Computed values

TaSi2 (space group P6222), C trapped at a vacancy of Ta, C next to 4 Si by r2SCAN meta-GGA => shortest C-Si distance 1.86 Å, distance of C from the nearest ideal Ta site (a vacated one) 1.25 Å